AuSn₅Sb₄ (space group I4/mmm) | LDA | D(E) averaged from about 0.2 eV below to about 0.2 eV above E_F 0.547 states/eV per atom
NaAc2FeS6 (space group Fm-3m) | PBEsol+SOC | D(E) averaged from about 0.2 eV below to about 0.2 eV above E_F 0.686 states/eV per atom | max. atomic spin moment m_s 1.991 μ_B | largest absolute orbital contribution to an atom's magnetic moment 0.040 μ_B
ZnTeSe₂ (space group C2/m) | rev-vdW-DF2 | D(E) averaged from about 0.2 eV below to about 0.2 eV above E_F 0.158 states/eV per atom | mean magnitude of the group velocity on the Fermi surface 4.039 10⁵ m/s | G_VRH 24.60 GPa | E_VRH 62.72 GPa | Poisson's ratio (Voigt–Reuss–Hill average) 0.275
Au4Ag4Pb (space group I4/mmm) | PBEsol | D(E) averaged from about 0.2 eV below to about 0.2 eV above E_F 0.276 states/eV per atom
B2 RuAl (space group Pm-3m), +0.8% biaxial strain in the (110) plane | TASK | D(E) averaged from about 0.2 eV below to about 0.2 eV above E_F 0.717 states/eV per atom | mean magnitude of the group velocity on the Fermi surface 6.157 10⁵ m/s
LaNiCuSi2 (space group P4/nmm), +1.5% biaxial strain in the (001) plane, other dimensions held | PBEsol | D(E) averaged from about 0.2 eV below to about 0.2 eV above E_F 0.410 states/eV per atom | total energy per atom referenced to zero strain 6.110 meV/atom | average in-plane stress (σ_xx + σ_yy)/2 (tensile > 0) 3.962 GPa
A15 Mo₃Pt | mBEEF | D(E) averaged from about 0.2 eV below to about 0.2 eV above E_F 1.004 states/eV per atom
Hf₆HgBi₂ (space group P6̄2m) | LDA | D(E) averaged from about 0.2 eV below to about 0.2 eV above E_F 0.559 states/eV per atom
In₄Sb (space group P3̄m1), on the lattice of In4Bi | LDA | D(E) averaged from about 0.2 eV below to about 0.2 eV above E_F 0.425 states/eV per atom
RuSi₂ (space group P4/mmm) | PBEsol | D(E) averaged from about 0.2 eV below to about 0.2 eV above E_F 0.272 states/eV per atom | mean magnitude of the group velocity on the Fermi surface 4.151 10⁵ m/s | G_VRH 100.9 GPa | E_VRH 256.9 GPa | single-crystal elastic constant C11 345.6 GPa | single-crystal elastic constant C12 76.69 GPa
Sc3Ni2Ag (space group P4/mmm), on the lattice of Sc3Pd2Ag | PBEsol | D(E) averaged from about 0.2 eV below to about 0.2 eV above E_F 0.783 states/eV per atom | G_VRH 34.14 GPa | E_VRH 88.51 GPa | single-crystal elastic constant C11 120.3 GPa | single-crystal elastic constant C12 49.41 GPa | single-crystal elastic constant C13 49.46 GPa
Ta₂WGe₂ (space group P4/mbm), -3% biaxial strain in the (001) plane | WC | D(E) averaged from about 0.2 eV below to about 0.2 eV above E_F 0.541 states/eV per atom